Computed values

Formula, Space group, System, Functional, Result
LiBeSb, P6_3mc, -, HSE06 with spin-orbit coupling where it matters, electron effective mass m* 0.35 m_0
KNaC6Cl, R3m, without spin polarization, r2SCAN+rVV10, D_calc 2.16 g cm⁻³; cohesive energy per atom 6.01 eV/atom; total DOS at the Fermi energy 0.22 per eV per atom
MgZnGeTe3, R3m, -, HSE06 hybrid DFT, calculated direct band gap 2.25 eV
Li8GeO6, Cm, -, HSE06 hybrid DFT, calculated direct band gap 5.43 eV; D_calc 2.63 g cm⁻³; energy relative to competing phases 40 meV per atom